| formula | symmetry | method | incompressibility [GPa] |
|---|---|---|---|
| Al4SbAs3 | Pmm2 | PBE+D3(BJ) | 67 |
| tetragonal titanium orthosilicate | P-421m, tetragonal | MACE-MPA-0 (machine-learned potential) | 249 |